Simulation summary

β-Si3N4(0001) with surface group densities of 6.0 nm⁻² (OH) and 6.0 nm⁻² (NH), bis(ethylbenzene)molybdenum adsorbed, 1.50 nm² supercell by transition-state theory on optB88-vdW//r2SCAN+rVV10 (remark: not checked against measurements; the slab has a lower form) → activation energy for molecular desorption from the Arrhenius equation at 250 °C 0.98 eV, lg(k_des/s⁻¹), molecular desorption, T = 150 °C 6.5, lg(k_des/s⁻¹), molecular desorption, T = 250 °C 8.8, lg(k_des/s⁻¹), molecular desorption, T = 350 °C 10.3, lg(k_des/s⁻¹), molecular desorption, T = 450 °C 11.3
bare W(110), H2O adsorbed on a full inhibitor layer of octylphosphonic acid (bound by OctPO3H2 → PC8H18O3* + ½ H2; 5.4 per nm²), 1.48 nm² cell by transition-state theory on r2SCAN+rVV10 (remark: this method missed its lab check on layers' densities and losses) → activation energy for molecular desorption from the Arrhenius equation at 250 °C 0.55 eV, log10 of the frequency factor for molecular desorption in s⁻¹ at 250 °C 17.7, lg(k_des/s⁻¹), molecular desorption, T = 150 °C 11.1, lg(k_des/s⁻¹), molecular desorption, T = 250 °C 12.4
clean (111) facet of Cu, (1-ethyl-1,4-cyclohexadiene)(ethylbenzene)ruthenium adsorbed on a full inhibitor layer of pyridine (bound by pyridine → C5H4N* + ½ H2; 4.7 per nm²), less one molecule per cell,, 1.48 nm² supercell by transition-state theory on r2SCAN+rVV10 (remark: not checked against measurements; with estimated vibrations) → activation energy for molecular desorption from the Arrhenius equation at 250 °C 0.82 eV, log10 of the frequency factor for molecular desorption in s⁻¹ at 250 °C 19.1, lg(k_des/s⁻¹), molecular desorption, T = 150 °C 9.3, lg(k_des/s⁻¹), molecular desorption, T = 250 °C 11.2, lg(k_des/s⁻¹), molecular desorption, T = 350 °C 12.4
model native oxide of W: a-WO3, 4.1 OH nm⁻², HfCl4 adsorbed on a full inhibitor layer of trimethoxy(propyl)silane (bound by Si(nPr)(OMe)3 + H* → SiC5H13O2* + CH4O; 2.0 per nm²), 1.46 nm² supercell by transition-state theory on HSE06-D3(BJ)//r2SCAN+rVV10 (remark: not checked against measurements; one patch of a glass that a learned potential made; with estimated vibrations) → activation energy for molecular desorption from the Arrhenius equation at 250 °C 0.89 eV, lg(k_des/s⁻¹), molecular desorption, T = 150 °C 7.0, lg(k_des/s⁻¹), molecular desorption, T = 250 °C 9.0, lg(k_des/s⁻¹), molecular desorption, T = 350 °C 10.4
amorphous Al2O3 with 7.2×10¹⁴ OH/cm², bis(acetylacetonato)dicarbonylruthenium adsorbed, 2.22 nm² supercell by transition-state theory on HSE06-D3(BJ)//r2SCAN+rVV10 (remark: not checked against measurements; one patch of a glass that a learned potential made; the slab has a lower form) → activation energy for molecular desorption from the Arrhenius equation at 250 °C 1.48 eV, lg(k_des/s⁻¹), molecular desorption, T = 150 °C 3.4, lg(k_des/s⁻¹), molecular desorption, T = 250 °C 6.8, lg(k_des/s⁻¹), molecular desorption, T = 350 °C 9.1, lg(k_des/s⁻¹), molecular desorption, T = 450 °C 10.7
amorphous SiO2 with 4.1 OH per nm², dicarbonyl(cyclopentadienyl)(ethyl)ruthenium adsorbed on a full inhibitor layer of bis(dimethylamino)dimethylsilane (bound by SiMe2(NMe2)2 + H* → SiC4H12N* + C2H7N; 2.1 per nm²), less one molecule per cell,, 1.45 nm² cell by transition-state theory on rev-vdW-DF2//r2SCAN+rVV10 (remark: not checked against measurements; one patch of a glass that a learned potential made; the reference layer relaxed to a lower form; the slab has a lower form; with estimated vibrations) → activation energy for molecular desorption from the Arrhenius equation at 250 °C 0.60 eV, lg(k_des/s⁻¹), molecular desorption, T = 150 °C 10.7, lg(k_des/s⁻¹), molecular desorption, T = 250 °C 12.1, lg(k_des/s⁻¹), molecular desorption, T = 350 °C 13.0
bare Ru(0001), tetrakis(dimethylamido)hafnium adsorbed on a full inhibitor layer of benzenethiol (bound by PhSH → C6H5S* + ½ H2; 1.9 per nm²), 1.57 nm² cell by transition-state theory on optB88-vdW//r2SCAN+rVV10 (remark: not checked against measurements; with estimated vibrations) → activation energy for molecular desorption from the Arrhenius equation at 250 °C 0.90 eV, lg(k_des/s⁻¹), molecular desorption, T = 150 °C 8.4, lg(k_des/s⁻¹), molecular desorption, T = 250 °C 10.4, lg(k_des/s⁻¹), molecular desorption, T = 350 °C 11.8
amorphous HfO2 with 6.7×10¹⁴ OH/cm², tetraisopropoxohafnium adsorbed on a full inhibitor layer of bis(dimethylamino)dimethylsilane (bound by SiMe2(NMe2)2 + H* → SiC4H12N* + C2H7N; 1.7 per nm²), 1.19 nm² supercell by transition-state theory on optB88-vdW//r2SCAN+rVV10 (remark: not checked against measurements; crowded by its periodic images; one patch of a glass that a learned potential made; with estimated vibrations) → activation energy for molecular desorption from the Arrhenius equation at 250 °C 1.29 eV, lg(k_des/s⁻¹), molecular desorption, T = 150 °C 4.5, lg(k_des/s⁻¹), molecular desorption, T = 250 °C 7.4, lg(k_des/s⁻¹), molecular desorption, T = 350 °C 9.4
pristine (100) surface of TiN, RuO4 adsorbed on a full inhibitor layer of methanethiol (bound by MeSH → CH3S* + ½ H2; 6.2 per nm²), 1.78 nm² supercell by transition-state theory on rev-vdW-DF2//r2SCAN+rVV10 (remark: not checked against measurements; with estimated vibrations) → activation energy for molecular desorption from the Arrhenius equation at 250 °C 1.43 eV, lg(k_des/s⁻¹), molecular desorption, T = 150 °C 0.8, lg(k_des/s⁻¹), molecular desorption, T = 250 °C 4.0, lg(k_des/s⁻¹), molecular desorption, T = 350 °C 6.2
Co native oxide surface model: wurtzite CoO(0001), 5.7 OH/nm², all bridging, (1,3-cyclohexadiene)(p-cymene)ruthenium adsorbed, 1.40 nm² supercell by transition-state theory on rev-vdW-DF2//r2SCAN+rVV10 (remark: not checked against measurements; this method nearly closes the oxide's gap) → activation energy for molecular desorption from the Arrhenius equation at 250 °C 0.86 eV, lg(k_des/s⁻¹), molecular desorption, T = 150 °C 8.5, lg(k_des/s⁻¹), molecular desorption, T = 250 °C 10.5, lg(k_des/s⁻¹), molecular desorption, T = 350 °C 11.8, lg(k_des/s⁻¹), molecular desorption, T = 450 °C 12.7
disordered RuO2 layer on Ru(0001), with 3.8 OH per nm² (a model of ruthenium's native oxide), bis(ethylcyclopentadienyl)ruthenium adsorbed on a full inhibitor layer of butanethiol (bound by BuSH + OH* → C4H9S* + H2O; 3.8 per nm²), 1.57 nm² cell by transition-state theory on optB88-vdW//r2SCAN+rVV10 (remark: not checked against measurements; its electronic state is in doubt; one patch of a glass that a learned potential made; with estimated vibrations) → activation energy for molecular desorption from the Arrhenius equation at 250 °C 0.79 eV, lg(k_des/s⁻¹), molecular desorption, T = 150 °C 8.8, lg(k_des/s⁻¹), molecular desorption, T = 250 °C 10.7, lg(k_des/s⁻¹), molecular desorption, T = 350 °C 11.9
Si0.5Ge0.5(100) with Si-OH and Ge-H on every dimer, zigzagging between the two sides of the row, MoOCl4 adsorbed, 1.22 nm² supercell by transition-state theory on optB88-vdW//r2SCAN+rVV10 (remark: not checked against measurements; an electron probably moves on adsorption; one random arrangement of the alloy) → activation energy for molecular desorption from the Arrhenius equation at 250 °C 1.70 eV, lg(k_des/s⁻¹), molecular desorption, T = 150 °C -3.7, lg(k_des/s⁻¹), molecular desorption, T = 250 °C 0.2, lg(k_des/s⁻¹), molecular desorption, T = 350 °C 2.8, lg(k_des/s⁻¹), molecular desorption, T = 450 °C 4.7
clean (111) facet of Rh, (dimethylamino)trimethylsilane adsorbed, 0.99 nm² supercell by transition-state theory on rev-vdW-DF2//r2SCAN+rVV10 (remark: this method missed its lab check on desorption; its electronic state is in doubt; r2SCAN+rVV10's magnetism here may be an artefact) → activation energy for molecular desorption from the Arrhenius equation at 250 °C 1.13 eV, lg(k_des/s⁻¹), molecular desorption, T = 150 °C 5.4, lg(k_des/s⁻¹), molecular desorption, T = 250 °C 8.0, lg(k_des/s⁻¹), molecular desorption, T = 350 °C 9.7, lg(k_des/s⁻¹), molecular desorption, T = 450 °C 10.9
Cu2O(100) with 5.6 bridging OH per nm² (a model of copper's native oxide), carrying the product of Mo(cht)(CO)3 → Mo(cht)(CO)2* + CO, H2 adsorbed, 1.43 nm² supercell by transition-state theory on r2SCAN+rVV10 (remark: not checked against measurements; the reference surface relaxed to a lower form) → activation energy for molecular desorption from the Arrhenius equation at 250 °C 0.01 eV, log10 of the frequency factor for molecular desorption in s⁻¹ at 250 °C 12.6, lg(k_des/s⁻¹), molecular desorption, T = 150 °C 12.4, lg(k_des/s⁻¹), molecular desorption, T = 250 °C 12.5, lg(k_des/s⁻¹), molecular desorption, T = 350 °C 12.5, lg(k_des/s⁻¹), molecular desorption, T = 450 °C 12.5
OH- and H-passivated Si(100)-(2×1) with one of each on every dimer and the OH groups lined up on a single side of the row, HfCl4 adsorbed on a full inhibitor layer of (dimethylamino)trimethylsilane (bound by SiMe3(NMe2) + H* → SiC3H9* + C2H7N; 3.4 per nm²), less one molecule per cell,, 1.18 nm² supercell by transition-state theory on rev-vdW-DF2//r2SCAN+rVV10 (remark: not checked against measurements; with estimated vibrations) → activation energy for molecular desorption from the Arrhenius equation at 250 °C 0.80 eV, lg(k_des/s⁻¹), molecular desorption, T = 150 °C 8.6, lg(k_des/s⁻¹), molecular desorption, T = 250 °C 10.5, lg(k_des/s⁻¹), molecular desorption, T = 350 °C 11.7
amorphous MoO3 with 4.1 OH per nm² (a model of molybdenum's native oxide), carrying the product of O-H* + Ru(acac)3 → O-Ru(acac)2* + Hacac, H2 adsorbed, 1.46 nm² supercell by transition-state theory on HSE06-D3(BJ)//r2SCAN+rVV10 (remark: not checked against measurements; one patch of a glass that a learned potential made; the precursor's own reaction is doubtful) → activation energy for molecular desorption from the Arrhenius equation at 250 °C 0.01 eV, lg(k_des/s⁻¹), molecular desorption, T = 150 °C 12.2, lg(k_des/s⁻¹), molecular desorption, T = 250 °C 12.3, lg(k_des/s⁻¹), molecular desorption, T = 350 °C 12.3, lg(k_des/s⁻¹), molecular desorption, T = 450 °C 12.3
bare NiSi(010), in the setting Pnma, whose b is the shortest axis, tetrakis(dimethylamido)hafnium adsorbed on a full inhibitor layer of aniline (bound by aniline → C6H6N* + H*; 2.7 per nm²), 1.13 nm² cell by transition-state theory on rev-vdW-DF2//r2SCAN+rVV10 (remark: not checked against measurements; the slab has a lower form; with estimated vibrations) → activation energy for molecular desorption from the Arrhenius equation at 250 °C 0.82 eV, lg(k_des/s⁻¹), molecular desorption, T = 150 °C 9.3, lg(k_des/s⁻¹), molecular desorption, T = 250 °C 11.2, lg(k_des/s⁻¹), molecular desorption, T = 350 °C 12.5
bare C54-TiSi2(001) slab, tetrakis(dimethylamido)hafnium adsorbed on a full inhibitor layer of acetic acid (bound by AcOH → C2H3O2* + H*; 3.2 per nm²), less one molecule per cell,, 1.57 nm² supercell by transition-state theory on rev-vdW-DF2//r2SCAN+rVV10 (remark: not checked against measurements; the slab has a lower form; with estimated vibrations) → activation energy for molecular desorption from the Arrhenius equation at 250 °C 1.92 eV, lg(k_des/s⁻¹), molecular desorption, T = 150 °C 1.3, lg(k_des/s⁻¹), molecular desorption, T = 250 °C 5.7, lg(k_des/s⁻¹), molecular desorption, T = 350 °C 8.7
hydroxylated (0001) surface of wurtzite ZnO with 5.6 bridging OH groups per nm², MoCl5 adsorbed, 1.08 nm² supercell by transition-state theory on optB88-vdW//r2SCAN+rVV10 (remark: not checked against measurements; includes a rearrangement of the surface; the polar slab has an unscreened field) → activation energy for molecular desorption from the Arrhenius equation at 250 °C 4.41 eV, lg(k_des/s⁻¹), molecular desorption, T = 150 °C -34.6, lg(k_des/s⁻¹), molecular desorption, T = 250 °C -24.5, lg(k_des/s⁻¹), molecular desorption, T = 350 °C -17.7, lg(k_des/s⁻¹), molecular desorption, T = 450 °C -12.8
Co(0001), with a full layer of H in fcc hollows, MoO2Cl2 adsorbed, 0.84 nm² cell by transition-state theory on optB88-vdW//r2SCAN+rVV10 (remark: not checked against measurements; another reaction may be faster) → activation energy for molecular desorption from the Arrhenius equation at 250 °C 0.39 eV, lg(k_des/s⁻¹), molecular desorption, T = 150 °C 11.4, lg(k_des/s⁻¹), molecular desorption, T = 250 °C 12.4, lg(k_des/s⁻¹), molecular desorption, T = 350 °C 12.9
hydroxylated hexagonal La2O3(0001), with 10.0 OH per nm², MoO2Cl2 adsorbed on a full inhibitor layer of aniline (bound by aniline + OH* → C6H6N* + H2O; 3.3 per nm²), 1.20 nm² cell by transition-state theory on r2SCAN+rVV10 (remark: not checked against measurements; the slab has a lower form; the surface has many forms, and lower ones may exist; with estimated vibrations) → activation energy for molecular desorption from the Arrhenius equation at 400 °C 0.66 eV, log10 of the frequency factor for molecular desorption in s⁻¹ at 400 °C 16.4, lg(k_des/s⁻¹), molecular desorption, T = 250 °C 10.0, lg(k_des/s⁻¹), molecular desorption, T = 400 °C 11.5, lg(k_des/s⁻¹), molecular desorption, T = 550 °C 12.4
clean (111) facet of Pt, H2O adsorbed on a full inhibitor layer of acetic acid (bound by AcOH → C2H3O2* + ½ H2; 7.2 per nm²), 1.67 nm² supercell by transition-state theory on optB88-vdW//r2SCAN+rVV10 (remark: r2SCAN+rVV10 missed its lab check on layers' densities and losses; includes a rearrangement of the surface) → activation energy for molecular desorption from the Arrhenius equation at 250 °C 0.46 eV, lg(k_des/s⁻¹), molecular desorption, T = 150 °C 10.5, lg(k_des/s⁻¹), molecular desorption, T = 250 °C 11.6, lg(k_des/s⁻¹), molecular desorption, T = 350 °C 12.3, lg(k_des/s⁻¹), molecular desorption, T = 450 °C 12.8
pristine (110) surface of NiAl, tricarbonyl(2,3-dimethylbutadiene)ruthenium adsorbed, 0.92 nm² supercell by transition-state theory on optB88-vdW//r2SCAN+rVV10 (remark: not checked against measurements; the adsorbed molecule has a nearly broken bond) → activation energy for molecular desorption from the Arrhenius equation at 250 °C 1.12 eV, lg(k_des/s⁻¹), molecular desorption, T = 150 °C 6.6, lg(k_des/s⁻¹), molecular desorption, T = 250 °C 9.2, lg(k_des/s⁻¹), molecular desorption, T = 350 °C 10.9, lg(k_des/s⁻¹), molecular desorption, T = 450 °C 12.1
clean (111) facet of Ir, tetrakis(dimethylamido)hafnium adsorbed, 1.02 nm² supercell by transition-state theory on optB88-vdW//r2SCAN+rVV10 (remark: not checked against measurements) → activation energy for molecular desorption from the Arrhenius equation at 250 °C 3.43 eV, lg(k_des/s⁻¹), molecular desorption, T = 150 °C -16.8, lg(k_des/s⁻¹), molecular desorption, T = 250 °C -9.0, lg(k_des/s⁻¹), molecular desorption, T = 350 °C -3.7, lg(k_des/s⁻¹), molecular desorption, T = 450 °C 0.1